Bi2Mn3O8F2 in C2/m, no. 12, double counting: following, kelvin: 600 | PBEsol+DMFT at 600 K | magnetic-ion share of the DMFT DOS at the gap edge where that share is smaller (0 if gapless or if a wide band sets the gap): 49 %